Computed values

With PBEsol, we obtain for hexagonal Ti3Ir2PdAl3 [No. 189] a compression modulus of 181 GPa. Calculations on hexagonal HfCuGa [No. 187] with r2SCAN yield a cell volume per atom of 16.0 Å^3/atom. With HSE06+BSE, we obtain for trigonal HfAs2O6F2 [No. 164] a binding energy of the lowest zero-momentum exciton of 1.505 eV, an excitation energy of the lowest-lying bright excitonic state of 4.883 eV and a 589 nm refractive index with excitonic contributions included of 1.731. With WC, we obtain for orthorhombic Nb3Ru6InGa2 [No. 71] a DOS within ~0.4 eV of EF of 0.174 states/eV per atom. With r2SCAN, we obtain for orthorhombic PtNiSi2 [No. 31] an electron-phonon coupling constant λ of 0.310 and an electron mean free path λ (300 K) of 9.903 nm. With TASK, we obtain for CdZnIn4O8 [F-43m] an effective mass of electrons of 0.25 m0. With PET-OMAD-S (machine-learned potential), we obtain for cubic TiTaNb2 [No. 225] (on the lattice of TiTaMo2) a lowest zone-center optical phonon frequency (negative if imaginary) of 150.2 1/cm. Calculations on InGaAl2P4 [P-42m] with PBEsol yield a theoretical lowest direct band-gap energy E_dir of 1.528 eV.